formula	system	method	remark	E(products) − E(reactants) for passivation by atom exchange with molecular H2, with εF at silicon midgap [eV]
P_Si–H complex near the SiO2/Si(001) interface (model 3)	d_int = 7.7 Å (in Si, from interface #1)	DFT-HSE06	one site in one model; the passivant doesn't stay bonded at the defect; not checked against measurements	1.16